Simulation summary

r2SCAN predicts that a neutral missing La atom (next to 1 Ge, 2 S and 3 Te) in La₆Ge₂Te₃S in P-1 (periodic cell with 36 atoms) has a N(E) within ~0.4 eV of E_F of 0.291 states/eV per atom.
r2SCAN gives a neutral Th antisite on the In site in Th₂Pd₂In in P4/mbm (periodic cell with 30 atoms) a N(E) within ~0.4 eV of E_F of 0.749 states/eV per atom.
r2SCAN gives substitutional Sc on the Co site in B2 CoFe in Pm-3m (12.5% Sc substitution) a N(E) within ~0.4 eV of E_F of 0.410 states/eV per atom, a spin polarization around the Fermi energy of -24.65 %, a M_tot per cell of 34.28 μ_B and a max. atomic spin moment m_s of 2.963 μ_B.
LDA predicts that a neutral Te antisite on the Y site (next to 4 Bi and 2 Te) in Y₅Bi₄Te in I4/m (periodic cell with 30 atoms) (remark: doubtful) has a N(E) within ~0.4 eV of E_F of 0.309 states/eV per atom.
PBEsol predicts that a neutral Mo vacancy in Mo2Ru3Si3Ge2 in P2/m (30-atom cell) (remark: doubtful: this method may have relaxed the cell to another structure than the given one) has a N(E) within ~0.4 eV of E_F of 0.544 states/eV per atom.
r2SCAN predicts that substitutional F on the N site in Zr₂InN MAX phase (site fraction 1/8) has a N(E) within ~0.4 eV of E_F of 0.425 states/eV per atom.
r²SCAN+D3(BJ) predicts that a neutral missing P atom (next to 1 Nb and 5 Ta) in Ta₄NbWP₆ in Imm2 (periodic cell with 36 atoms) has a N(E) within ~0.4 eV of E_F of 0.331 states/eV per atom.
BEEF-vdW predicts that substitutional Ba on the Sr site in Sr₂PdGa₁₀ in I4/mmm (site fraction 1/4) has a N(E) within ~0.4 eV of E_F of 0.303 states/eV per atom.
PBEsol gives a neutral missing Pd atom in SrPdZnGa₂ in I-4m2 (periodic cell with 25 atoms) a N(E) within ~0.4 eV of E_F of 0.483 states/eV per atom.
r2SCAN gives PtCu₅Zn₆ in Immm (remark: doubtful: it relaxed to a cell whose proportions differ from the given one's by over 8%) a N(E) within ~0.4 eV of E_F of 0.255 states/eV per atom.
r2SCAN predicts that substitutional Ag on the Bi site in Ga₂SnBi₂ in I4/mmm (site fraction 1/10) has a N(E) within ~0.4 eV of E_F of 0.470 states/eV per atom.
r2SCAN predicts that substitutional Mn on the Nb site in HfNb₂Mo₃ in P4/mmm (site fraction 1/8) has a N(E) within ~0.4 eV of E_F of 0.897 states/eV per atom.
rVV10 predicts that gold difluoride (AuF₂) in Cmce has a N(E) within ~0.4 eV of E_F of 0.452 states/eV per atom.
r²SCAN+rVV10 predicts that a neutral Co antisite on the Pt site (next to 4 Co and 8 Pt) in MnCoPt₆ in P4/mmm (periodic cell with 32 atoms) (remark: not the ground state) has a N(E) within ~0.4 eV of E_F of 0.705 states/eV per atom, a spin polarization around the Fermi energy of -6.19 % and a max. atomic spin moment m_s of 4.171 μ_B.
TM gives Hf₂Se₃ in R-3 a N(E) within ~0.4 eV of E_F of 0.423 states/eV per atom.
MS1 gives Ti5Se4 in I4/m a N(E) within ~0.4 eV of E_F of 0.723 states/eV per atom.
HSE06 gives a neutral Pt-on-Zr antisite in Zr4PtSi in P4/mcc (24-atom cell) a N(E) within ~0.4 eV of E_F of 0.664 states/eV per atom.
r²SCAN+SOC predicts that ZrTiAs₂Te₂ in Imm2 has a N(E) within ~0.4 eV of E_F of 0.214 states/eV per atom.
HSE06 predicts that a neutral N antisite on the C site (site 2 of 3) in Hf₈C₄N₃ in C2/m (periodic cell with 30 atoms) has a N(E) within ~0.4 eV of E_F of 0.177 states/eV per atom.
HSE06 predicts that alpha-MoB2 in P6/mmm has a N(E) within ~0.4 eV of E_F of 0.412 states/eV per atom.
PBEsol predicts that a neutral missing Zr atom (12-fold site) in Zr₄N in Pm-3m (periodic cell with 40 atoms) has a N(E) within ~0.4 eV of E_F of 0.840 states/eV per atom.
HSE06 predicts that a neutral missing B atom in Zr₂MoB₆ in P6/mmm (periodic cell with 27 atoms) has a N(E) within ~0.4 eV of E_F of 0.235 states/eV per atom.
HSE06 gives substitutional Ga on the As site in PtPd₅As in P4/mmm (site fraction 1/4) a N(E) within ~0.4 eV of E_F of 0.423 states/eV per atom.
r2SCAN predicts that SnSi₃ in Pm has a N(E) within ~0.4 eV of E_F of 0.103 states/eV per atom.